Computed values

| crystal | symmetry | functional | lowest photon energy hν with α ≥ 10 μm⁻¹ [eV] | spectral reflectance at 589 nm [%] | real refractive index (589 nm) | absorption index k at 589 nm | real refractive index (193 nm) | absorption index k at 193 nm |
|---|---|---|---|---|---|---|---|---|
| Sr2TeSe5 | Cmm2 | r2SCAN | 2.060 | 34.90 | 3.821 | 0.486 | 1.805 | 1.807 |